NaCl-type rubidium iodide; HSE06+D4; theoretical smallest direct gap 4.752 eV; vs measured: band gap 6.3 eV (rock salt, mostly low-temperature values)
Ir3Ru4 (space group P3m1); TPSS; density of states within about 0.4 eV of the Fermi level 0.876 states/eV per atom